First-principles data

formula	space group	system	theory	remark	result
3C-SiC (F-43m) with P on 3.7% of the C sites (1.8×10²¹ cm⁻³)	-	periodic array of neutral dopants, at the undoped r2SCAN lattice, no spin-orbit coupling	TASK on r2SCAN geometries	not checked against measurements	band velocity relative to the undoped band's (corrected for the array's band folding, at the Fermi surface) 0.99; spectral weight kept by the unfolded band (at the Fermi surface) 96 %; share of the band on P (at the Fermi surface) 3.8 %; share of the band on the replaced atom before doping (at the Fermi surface) 1.1 %
Nb3B2	P4/mbm	-	rev-vdW-DF2	-	highest phonon frequency, without LO-TO splitting 636 cm-1; zero-point energy 0.063 eV/atom; vibrational entropy at 298 K per mole of formula units 92.0 J/(mol K)
SiH_ads on rhodium (111)	-	-	r2SCAN+rVV10//rev-vdW-DF2	the same calculation in rev-vdW-DF2 missed its lab check; the slab's lower magnetic state isn't used	formation energy (against SiH4(g) and H2(g)) -2.01 eV
reaction of GaF3 with HCl to form GaClF2 and HF in the gas phase	-	-	ωB97M-V//ωB97X-D3(BJ)	this method missed its lab check on activation energies; the saddle lies below the separated products	activation enthalpy at 298 K (from separated reactants, singlet path) -34.3 kJ/mol
unimolecular decomposition of RhOF2(g) to RhOF(g) and F(g)	-	-	PBE0-D3(BJ)//ωB97X-D3(BJ)	not checked against measurements	bond dissociation energy at 0 K 3.31 eV
bare Si(100) in the p(2×2) buckled-dimer reconstruction	-	Ta atom (in C8H24N4Ta; bonded to 4 N, and to Si of the surface) of reacted Ta(NMe2)5 (split into C6H18N3Ta (on Si) and 2 × C2H6N (on Si)), adsorption density 0.85 nm⁻²	r2SCAN ΔSCF on r2SCAN+rVV10 geometries	not checked against measurements; other products may be lower; less sure for a transition metal in a compound	initial-state part of the Ta 4f7/2 shift (relative to Ta bonded to 5 N in gaseous Ta(NMe2)5) 2.57 eV
amorphous In-Ga-Zn oxide (In:Ga:Zn = 1:1:4)	-	Zn atom (bonded to 4 O; 3.85 Å from the defect) at interstitial H (charge +1; as a hydroxyl; nearest metals Zn at 2.3 Å, Zn at 2.4 Å, Zn at 2.5 Å, Zn at 2.6 Å and In at 2.7 Å)	LAK on r2SCAN geometries	such values missed their lab check; a learned potential made the glass	quadrupole coupling C_Q of ⁶⁷Zn -20.9 MHz
elementary step SiH3OC(CF3)(CHC(CF3)(O))* → SiH2OC(CF3)(CHC(CF3)(O))* + H* over the Ir(111) slab	-	-	harmonic transition-state theory on optB88-vdW//rev-vdW-DF2	the same calculation in rev-vdW-DF2 missed its lab check on barriers; a pose with a barely broken bond is lower; the path may rise further; it probably has a faster way to split; only an estimate, as no saddle converged	log10 of the backward rate constant in s⁻¹ (300 °C, per site at unit coverages) -12.2
the gas-phase dissociation WF5(NCO) → WF4(NCO) + F	-	-	r2SCAN-D4//ωB97X-D3(BJ)	not checked against measurements	bond dissociation energy at 0 K 5.22 eV
amorphous InGaZnO4 of low density (5.24 g/cm³)	-	O atom (neighbours Zn at 2.00 Å (which has 4 O), Zn at 2.02 Å (4 O), Zn at 2.08 Å (4 O), In at 2.15 Å (5 O); 2.62 Å from the defect) at interstitial H (charge -1; as H on metal; nearest metals Zn at 1.8 Å, In at 1.9 Å, Zn at 2.7 Å, Ga at 2.7 Å and In at 2.8 Å)	HSE06 on r2SCAN geometries	such values missed their lab check; a learned potential made the glass; usually not the lowest form at this charge; includes a lasting rearrangement of the glass	quadrupole coupling C_Q of ¹⁷O -1.40 MHz; field-gradient asymmetry η 0.44
the aqueous cleavage of the B-N bond of B(OH)2-NHB(NH2)2 (a cluster model of boron nitride) by HF	-	3 further explicit waters, etchant at 1 mol/L, an alternative to the lowest path found, associative path	r2SCAN-D4/SMD//B3LYP-D4	this method missed its lab check	Gibbs energy barrier at 25 °C (largest rise from the reactants or any minimum reached first) 44.8 kJ/mol
ligand redistribution WOCl4(g) + SiH(CH3)3(g) → WH(O)Cl3(g) + SiCl(CH3)3(g)	-	-	PW6B95-D3(BJ)//ωB97X-D3(BJ)	not checked against measurements	reaction enthalpy at 298 K -33.3 kJ/mol
uncovered Ru(0001) compared with a SiOCH surrogate, methylated amorphous SiO2 carrying 2.8 Si-bound CH3 and 1.4 OH per nm²	-	initial uptake of bis(ethylcyclopentadienyl)ruthenium after the inhibitor CF3COOH (100 Pa; a layer with a one-molecule gap in each cell wherever it stays), at 10 Pa precursor	transition-state theory on r2SCAN+rVV10 (no better than guessing on published processes)	this method missed its lab check on sticking probabilities; first steps on ideal surfaces, not a film's selectivity; one patch of a glass that a learned potential made; the limits are for a further step that takes 1 s or no time; the slab may have a lower form; this approach missed its lab check on selectivity	lower limit of log10 of the uptake rate on Ru(0001) over that on SiOCH (150 °C) 4.6; upper limit of log10 of the uptake rate on Ru(0001) over that on SiOCH (150 °C) 8.6
Ir(CO)2 adsorbed on Si-terminated IrSi(011) (axes b < a < c)	-	-	optB88-vdW//rev-vdW-DF2	the same calculation in rev-vdW-DF2 missed its lab check	formation energy (against Ir(s), CH4(g), H2O(g) and H2(g)) 2.04 eV
amorphous In-Ga-Zn oxide (In:Ga:Zn = 1:4:1)	-	O atom (bonded to 2 Ga and 1 Zn; 2.83 Å from the defect) at an O vacancy holding two H (charge +2; as one H on metal and a hydroxyl; the missing O was bonded to 3 Ga; nearest metals Ga at 1.8 Å, Ga at 2.4 Å, Ga at 2.8 Å, Ga at 2.9 Å and Ga at 3.1 Å)	r2SCAN	not checked against measurements; a learned potential made the glass; without the cell's charged background, about 0.2 eV higher per unit of positive charge; with the core hole its sign may differ	initial-state O 1s binding-energy shift (relative to its element's mean in the defect-free film) 0.15 eV; initial-state O 1s binding-energy shift (relative to the same atom without the defect) 0.04 eV
4H-SiC	P63mc	Al on C's site, 4H polytype, hexagonal (h) C site, charge -1, no free-carrier scattering, 1e20 defects/cm³	r2SCAN + T-matrix and Boltzmann transport	this method missed its lab check on dopants that give free carriers; the defect's scattering is probably a little low	lattice thermal conductivity at 300 K (perpendicular to c) 214 W/(m K); lattice thermal conductivity at 300 K (along c) 195 W/(m K)
gas-phase dissociative ionization e⁻ + Ti(NHMe)4 → Ti(NHMe)3⁺ + NHMe + 2 e⁻	-	-	ωB97M-V//ωB97X-D3(BJ)	not checked against measurements	thermochemical threshold energy at 0 K 9.30 eV
zircon-type hafnium silicate	-	antimony atom occupying a hafnium lattice site, lowest-energy configuration for each charge state	r2SCAN	not checked against measurements	relaxation volume (charge +1, Fermi level at the valence band top) -4.0 Å³; relaxation volume (charge +1, Fermi level at the conduction band bottom) 0.0 Å³; slope of the formation energy with tensile biaxial strain in the (001) plane (charge +1, Fermi level at the valence band top) 113 meV/%; slope of the formation energy with tensile strain under uniaxial stress along [100] (charge +1, Fermi level at the valence band top) 54 meV/%
gallium antimonide	-	boron atom occupying an antimony lattice site, -2 charge state, 1 × 10²⁰ defects per cm³, at 300 K within the relaxation time approximation, excluding scattering by free carriers	r2SCAN + T-matrix and Boltzmann transport	this method missed its lab check on dopants that give free carriers; the defect's scattering is probably a little low	phonon frequency (below which 50% of the heat is carried) 1.0 THz; phonon mean free path (below which 50% of the heat is carried) 540 nm
*CH3NCNCH2 → *CH3NCN + *CH2 on the Si-terminated (111) facet of CoSi2	-	-	rev-vdW-DF2	-	C-N distance in the transition state (breaking bond) 2.13 Å; magnitude of the transition state's imaginary frequency (rigid slab) 292 cm-1; net Bader charge on the adsorbate in the transition state -1.86 e; zero-point correction to the forward barrier -0.09 eV
zincblende GeSi	F-43m	tantalum atom occupying a silicon lattice site	DD-RSH-CAM	-	highest stable charge 1 e; lowest stable charge -1 e
Gd-doped wurtzite AlN with Gd on 16.7% of cation sites	-	(0001) thin film, in-plane biaxial strain -3%, one Al40Gd8N48 quasirandom supercell, homogeneous ferroelectric switching along the path through the planar h-BN-like configuration	PBEsol	-	spontaneous polarization (half the charge switched along c) 135.9 μC/cm²
GeSi3	P-4m2	chromium interstitial defect, atomically ordered alloy	HSE06	a lower state may be missing; this method missed its lab check	highest stable charge 1 e; lowest stable charge 0.00 e
monoclinic hafnia	-	nitrogen atom occupying an oxygen lattice site, O site in a shell of 3 Hf, mean radius 2.08 Å, charge states 0 and -1 with net moments of 1 μB and 0 μB respectively, the -1 state being metastable	HISS	one charge is never the lowest (negative U); the host also self-traps holes; such values missed their lab check	vertical emission energy if radiative (hole capture at charge -1) 1.58 eV; vertical photoionization energy (hole release from charge 0) 4.13 eV
[Ni(C2H3O2)(H2O)5]⁺ cation in water	-	octahedral, triplet, ligand bound by 1 carboxyl O; ligand, in any protonation state: acetate	B3LYP-D4/C-PCM with no outer waters	-	bond length from Ni to the ligand's carboxyl O 2.039 Å; shortest bond length from Ni to water 2.094 Å; longest bond length from Ni to water 2.105 Å
gaseous PH2Cl⁺	-	doublet, cation of: chlorophosphine	ωB97X-D3(BJ)	-	harmonic wavenumber (mode 1 of 6 in ascending order) 672 cm-1; harmonic wavenumber (mode 2 of 6 in ascending order) 744 cm-1; harmonic wavenumber (mode 3 of 6 in ascending order) 754 cm-1; harmonic wavenumber (mode 4 of 6 in ascending order) 1056 cm-1; harmonic wavenumber (mode 5 of 6 in ascending order) 2482 cm-1; harmonic wavenumber (mode 6 of 6 in ascending order) 2535 cm-1
bare β-Si3N4(0001)	-	surface N atom (bonded to Si, and to W of the adsorbate; 0.1 Å below the adsorbate-free surface's top heavy atom) beside reacted WF6 (split into F4W (on N and Si) and 2 × F (on Si)), coverage 0.67 per nm²	r2SCAN ΔSCF on r2SCAN+rVV10 geometries	its lab check passed, but had no case like this; the surface is metastable, as it has a lower form; other products may be lower; less sure, as electrons probably drifted into a level that the hole pulls down	core-level N 1s binding energy (from the vacuum level of the adsorbate-free surface, calibrated to one measured line) 404.49 eV; core-level N 1s binding-energy shift (relative to the substrate's own line) 1.85 eV; final-state (screening) part of the N 1s shift (relative to the substrate's own line) -0.23 eV
one Cd atom on defect-free freestanding single-layer 1T-HfSe2	-	as adsorbed	r2SCAN+rVV10	-	Bader charge of Cd 0.15 e; Hirshfeld moment of Cd 0.00 μB; net spin moment 0 μB; shortest Cd-Se distance 3.35 Å
wurtzite AlN with Ga on 4.17% of the cation sites and Lu on 4.17% of the cation sites	-	stress-free, one quasi-random Al44Ga2Lu2N48 cell	LDA	not checked against measurements	lattice constant a 3.116 Å; lattice constant c 4.975 Å
dissociative electron attachment to gas-phase ScCl3(NH3) producing ScCl3⁻ and NH3	-	-	r2SCAN-D4//ωB97X-D3(BJ)	not checked against measurements	thermochemical threshold energy at 0 K -0.28 eV
anatase titanium dioxide	I41/amd	zinc atom occupying a titanium lattice site	DD-RSH-CAM	this charge state isn't settled	distance from the Zn atom to its nearest neighbour, O (charge -2) 2.04 Å; displacement of the Zn atom from the lattice site (charge -2) 0.00 Å
bare TiN(100)	-	reaction Ru(C6H6)(chd) → Ru(chd)* + C6H6* (Ru(C6H6)(chd) = (benzene)(1,3-cyclohexadiene)ruthenium) at a full inhibitor layer of acetylacetone (enol) (bound by Hacac → C5H7O2* + ½ H2; 3.4 per nm²), less one molecule per cell,, 1.78 nm² cell, gas at 10 Pa	transition-state theory on r2SCAN+rVV10	not checked against measurements; from a constrained structure, not a true saddle; its electronic state is in doubt; with estimated vibrations	Arrhenius activation energy of the reaction from the adsorbed state (250 °C) 1.40 eV; log10 of the prefactor of the reaction from the adsorbed state in s⁻¹ (250 °C) 13.0; log10 of the rate constant of the reaction from the adsorbed state in s⁻¹ (250 °C) -0.5; log10 of the forward rate per site in s⁻¹, ignoring the reverse reaction (250 °C) -9.4